Calculated properties

Q: What does PBEsol on HSE06 geometries give for the Na-Sn pair (Naᵢ–Sn_Si) in quartz (silica) (P3₂21, #154) (charge 0, spin 1/2, about C1 symmetry, nucleus: Na with 6 O at 2.19 to 2.42 Å, part of the defect, 2.89 Å from the atom with the most spin) (remark: the isotropic part lacks core polarization)?
A: The a_iso(²³Na) is 2.28 MHz and the axial component (A∥ − A_iso)/2 of the sodium-23 hyperfine tensor is 0.36 MHz.

Q: What does PBEsol on HSE06 geometries give for the Na-Na pair (Na_Zn–Na_Zn) in B4 zinc oxide (charge -1, spin 1/2, about Cs symmetry, nucleus: Na with 4 O at 2.14 to 2.27 Å, part of the defect, 2.27 Å from the atom with the most spin) (remark: another electronic state than HSE06's; the isotropic part lacks core polarization)?
A: The a_iso(²³Na) is -4.42 MHz and the axial component (A∥ − A_iso)/2 of the sodium-23 hyperfine tensor is 0.78 MHz.